First-principles data

hexagonal LaYBr3Cl3 (No. 174), +2.25% isotropic strain within the (0001) plane by PBE -> strain energy Es 1.028 meV/atom, mean biaxial stress (tension positive) 0.294 GPa
trigonal WMoS3Se (No. 156), uniaxially strained by -3% along [1-100] by PET-OMat-S+D3(BJ) (machine-learned potential) -> strain energy Es 10.88 meV/atom, uniaxial stress σ (positive in tension) -6.475 GPa
monoclinic ordered Ga0.25In0.75N (No. 6), +2% isotropic strain within the (001) plane by GFN1-xTB (tight binding) -> strain energy Es 5.523 meV/atom, mean biaxial stress (tension positive) 2.696 GPa
trigonal WSiC2 (No. 156), +1.5% isotropic strain within the (0001) plane by MACE-MPA-0 (machine-learned potential) -> strain energy Es 5.760 meV/atom, mean biaxial stress (tension positive) 5.114 GPa